{"compound": "Pd6SbTe2", "space_group": "I4mm", "system": "-1% (001) biaxial strain", "method": "hybrid DFT (HSE06)", "calculated bandgap [eV]": 0.00}